Calculations on a Zn atom (bonded to 4 O at 1.91 to 2.12 Å) in a-InGaZnO₄ (cooling rate 270 K/ps) (quenched sample no. 1, free of defects) with HSE06 on r²SCAN geometries (remark: such values missed their lab check; a learned potential made the glass) yield a ⁶⁷Zn quadrupolar coupling constant C_Q of -21.0 MHz.